First-principles data

| Crystal | System | Theory | Remark | C_Q (e²qQ/h) of ⁷¹Ga [MHz] | Asymmetry η_Q of the quadrupole coupling tensor |
|---|---|---|---|---|---|
| a-InGaZnO4 (low density, 4.75 g/cc) | Ga atom (bonded to 4 O at 1.80 to 1.89 Å), no defects, quench #1 | r²SCAN | such values missed their lab check; a learned potential made the glass | 15.8 | 0.79 |